Computed values

Within rev-vdW-DF2, Br in place of one Al atom 4.4 Å below the Al/Ir-terminated IrAl(110) surface is found to have a Br z-coordinate relative to the top atoms of the clean slab (positive towards vacuum) of -4.25 angstrom, a deviation of the bromine atom from the regular lattice position of 0.14 angstrom, a distance between Br and the closest Ir atom of 2.52 angstrom, a distance between Br and the closest Al atom of 3.03 angstrom, a Bader effective charge of Br of -0.01 e and a largest atomic displacement in the host lattice of 0.13 angstrom. Within rev-vdW-DF2, substitutional Br at the Ni site 5.0 Å below the Ni/Si-terminated NiSi(010) surface (axes b < a < c) (remark: metastable, as a structure with a displaced host atom lies lower) is found to have a Br z-coordinate relative to the top atoms of the clean slab (positive towards vacuum) of -4.82 angstrom, a deviation of the bromine atom from the regular lattice position of 0.66 angstrom, a distance between Br and the closest Ni atom of 2.30 angstrom, a distance between Br and the closest Si atom of 2.50 angstrom, a Bader effective charge of Br of -0.57 e and a largest atomic displacement in the host lattice of 0.99 angstrom. Within rev-vdW-DF2, Br substituting for one Cu atom at a depth of 3.6 Å in Cu(100) is found to have a Br z-coordinate relative to the top atoms of the clean slab (positive towards vacuum) of -3.55 angstrom, a deviation of the bromine atom from the regular lattice position of 0.01 angstrom, a distance between Br and the closest Cu atom of 2.62 angstrom, a Bader effective charge of Br of -0.38 e and a largest atomic displacement in the host lattice of 0.21 angstrom. Within rev-vdW-DF2, Ru(10-15) (stepped surface) with Br on one top-plane Ru site (Br relaxes off the site) is found to have a Br z-coordinate relative to the top atoms of the clean slab (positive towards vacuum) of 1.54 angstrom, a deviation of the bromine atom from the regular lattice position of 2.16 angstrom, a distance between Br and the closest Ru atom of 2.51 angstrom, a Bader effective charge of Br of -0.36 e and a largest atomic displacement in the host lattice of 0.10 angstrom. Within rev-vdW-DF2, Br in place of one Si atom 4.5 Å below the Mo/Si-terminated tetragonal MoSi2(110) surface is found to have a Br z-coordinate relative to the top atoms of the clean slab (positive towards vacuum) of -4.50 angstrom, a deviation of the bromine atom from the regular lattice position of 0.05 angstrom, a distance between Br and the closest Mo atom of 2.59 angstrom, a distance between Br and the closest Si atom of 2.74 angstrom, a Bader effective charge of Br of -0.50 e and a largest atomic displacement in the host lattice of 0.18 angstrom. Br_Al in γ-TiAl(110) (Al termination, depth 2.7 Å) (indices of the four-atom cell) was studied in rev-vdW-DF2, where its Br z-coordinate relative to the top atoms of the clean slab (positive towards vacuum) equals -2.75 angstrom, its deviation of the bromine atom from the regular lattice position equals 0.37 angstrom, its distance between Br and the closest Ti atom equals 2.66 angstrom, its distance between Br and the closest Al atom equals 2.87 angstrom, its Bader effective charge of Br equals -0.98 e and its largest atomic displacement in the host lattice equals 0.14 angstrom. Within rev-vdW-DF2, substitutional Br on one Si site 4.5 Å below the Si-terminated CoSi2(111) surface is found to have a Br z-coordinate relative to the top atoms of the clean slab (positive towards vacuum) of -4.53 angstrom, a deviation of the bromine atom from the regular lattice position of 0.01 angstrom, a distance between Br and the closest Co atom of 2.36 angstrom, a distance between Br and the closest Si atom of 2.78 angstrom, a Bader effective charge of Br of -0.32 e and a largest atomic displacement in the host lattice of 0.27 angstrom. Within rev-vdW-DF2, Br substituting for one Rh atom at a depth of 1.8 Å in Rh(100) (Br relaxes off the site) (remark: metastable, as the impurity lies over 1 eV lower away from the site) is found to have a Br z-coordinate relative to the top atoms of the clean slab (positive towards vacuum) of -0.72 angstrom, a deviation of the bromine atom from the regular lattice position of 1.11 angstrom, a distance between Br and the closest Rh atom of 2.37 angstrom, a Bader effective charge of Br of -0.07 e and a largest atomic displacement in the host lattice of 0.35 angstrom.